amorphous 3:1:2 indium-gallium-zinc oxide, O atom (bonded to 2 In and 1 Ga at 1.85 to 2.11 Å), defect-free, quenched sample 3 by HSE06 on r2SCAN geometries (remark: such values missed their lab check; a learned potential made the glass) → ¹⁷O quadrupolar coupling constant C_Q 5.33 MHz